DFT results

## tetragonal Ga₂NiRh₃ (P4/mmm)
DFT-r2SCAN results
per-atom electron population of the occupied Ni(3d) states: 8.6
mean energy of the filled nickel 3d states measured from the Fermi level: -2.27 eV
per-atom electron population of the occupied Rh(4d) states: 8.4
mean energy of the filled rhodium 4d states measured from the Fermi level: -2.89 eV
per-atom electron population of the occupied Ga(4s) states: 1.0
mean energy of the filled gallium 4s states measured from the Fermi level: -7.90 eV

## YBi3Ti3O12 (Pc)
DFT-r2SCAN results
per-atom electron population of the occupied Ti(3d) states: 2.0
normalized first moment of the occupied Ti 3d projected density of states about the VBM: -3.09 eV
per-atom electron population of the occupied O(2p) states: 4.9
normalized first moment of the occupied O 2p projected density of states about the VBM: -2.36 eV

## tetragonal ordered ScGa₀.₈Al₀.₂ (P4/mmm)
DFT-r2SCAN results
per-atom electron population of the occupied Al(3p) states: 2.3
mean energy of the filled aluminum 3p states measured from the Fermi level: -2.82 eV

## Ba2Pd3As (Pmm2)
DFT-r2SCAN results
per-atom electron population of the occupied Ba(5p) states: 6.0
mean energy of the filled barium 5p states measured from the Fermi level: -13.37 eV
per-atom electron population of the occupied Pd(4d) states: 9.5
mean energy of the filled palladium 4d states measured from the Fermi level: -2.52 eV
per-atom electron population of the occupied As(4s) states: 1.7
mean energy of the filled arsenic 4s states measured from the Fermi level: -10.74 eV

## Ba3U2VO9 (P-3m1)
r2SCAN+U results
per-atom electron population of the occupied V(3d) states: 3.4
normalized first moment of the occupied V 3d projected density of states about the VBM: -1.22 eV
per-atom electron population of the occupied O(2p) states: 4.8
normalized first moment of the occupied O 2p projected density of states about the VBM: -4.65 eV

## orthorhombic Al₁₀CaPd₂ (Cmcm)
DFT-r2SCAN results
per-atom electron population of the occupied Pd(4d) states: 9.3
mean energy of the filled palladium 4d states measured from the Fermi level: -4.89 eV
per-atom electron population of the occupied Al(3p) states: 2.2
mean energy of the filled aluminum 3p states measured from the Fermi level: -4.36 eV

## tetragonal GeSn₃Sr₂Zn₄ (P4̄m2)
DFT-r2SCAN results
per-atom electron population of the occupied Zn(3d) states: 10
mean energy of the filled zinc 3d states measured from the Fermi level: -7.77 eV
per-atom electron population of the occupied Sn(5s) states: 1.7
mean energy of the filled tin 5s states measured from the Fermi level: -7.68 eV
per-atom electron population of the occupied Sn(5p) states: 3.9
mean energy of the filled tin 5p states measured from the Fermi level: -2.71 eV

## monoclinic Fe₄Pt₂Rh₃ (C2/m)
DFT-r2SCAN results
per-atom electron population of the occupied Fe(3d) states: 6.4
mean energy of the filled iron 3d states measured from the Fermi level: -3.59 eV
per-atom electron population of the occupied Rh(4d) states: 8.4
mean energy of the filled rhodium 4d states measured from the Fermi level: -2.68 eV
per-atom electron population of the occupied Pt(5d) states: 9.0
mean energy of the filled platinum 5d states measured from the Fermi level: -3.80 eV

## tetragonal BaGaIn₂Mg (I4̄m2)
DFT-r2SCAN results
per-atom electron population of the occupied Ba(5p) states: 6.0
mean energy of the filled barium 5p states measured from the Fermi level: -13.87 eV
per-atom electron population of the occupied In(5s) states: 1.3
mean energy of the filled indium 5s states measured from the Fermi level: -5.70 eV
per-atom electron population of the occupied In(5p) states: 2.7
mean energy of the filled indium 5p states measured from the Fermi level: -2.18 eV

## monoclinic CoLa₂ (C2/m)
r2SCAN+rVV10 results
per-atom electron population of the occupied La(5d) states: 2.3
mean energy of the filled lanthanum 5d states measured from the Fermi level: -1.63 eV
per-atom electron population of the occupied La(4f) states: 0.2
mean energy of the filled lanthanum 4f states measured from the Fermi level: -1.43 eV
per-atom electron population of the occupied Co(3d) states: 7.9
mean energy of the filled cobalt 3d states measured from the Fermi level: -1.77 eV

## tetragonal GaPdZr₂ (P4/mmm)
DFT-r2SCAN results
per-atom electron population of the occupied Ga(4p) states: 2.4
mean energy of the filled gallium 4p states measured from the Fermi level: -2.60 eV

## tetragonal Ca₃ScZn₄ (P4/mmm)
DFT-r2SCAN results
per-atom electron population of the occupied Sc(3d) states: 2.2
mean energy of the filled scandium 3d states measured from the Fermi level: -1.41 eV
per-atom electron population of the occupied Zn(3d) states: 10
mean energy of the filled zinc 3d states measured from the Fermi level: -7.19 eV

## orthorhombic GaMgSi (Pnma)
DFT-r2SCAN results
per-atom electron population of the occupied Ga(4s) states: 1.3
mean energy of the filled gallium 4s states measured from the Fermi level: -6.52 eV
per-atom electron population of the occupied Ga(4p) states: 2.3
mean energy of the filled gallium 4p states measured from the Fermi level: -4.64 eV
per-atom electron population of the occupied Si(3p) states: 3.3
mean energy of the filled silicon 3p states measured from the Fermi level: -3.61 eV

## C4H17MnN3O10S (P-1)
r2SCAN+U+rVV10 results
per-atom electron population of the occupied C(2p) states: 2.4
normalized first moment of the occupied C 2p projected density of states about the VBM: -5.77 eV
per-atom electron population of the occupied O(2p) states: 5.0
normalized first moment of the occupied O 2p projected density of states about the VBM: -4.95 eV
per-atom electron population of the occupied S(3p) states: 1.2
normalized first moment of the occupied S 3p projected density of states about the VBM: -7.56 eV

## monoclinic BiSc₄Se₂Te (P2/m)
DFT-r2SCAN results
per-atom electron population of the occupied Te(5s) states: 1.7
mean energy of the filled tellurium 5s states measured from the Fermi level: -12.59 eV
per-atom electron population of the occupied Te(5p) states: 4.7
mean energy of the filled tellurium 5p states measured from the Fermi level: -4.17 eV
per-atom electron population of the occupied Se(4p) states: 4.7
mean energy of the filled selenium 4p states measured from the Fermi level: -5.32 eV

## orthorhombic CoNi₂Rb₂S₄ (Fmmm)
DFT-r2SCAN results
per-atom electron population of the occupied S(3p) states: 4.8
normalized first moment of the occupied S 3p projected density of states about the VBM: -4.19 eV